## La3CoIn3Si2 (No. 189)
DFT (r2SCAN) results
magnetic moment per atom: 0.0 μ_B/atom

## AgMnSe2 (No. 156)
DFT (r2SCAN) results
magnetic moment per atom: 1.0 μ_B/atom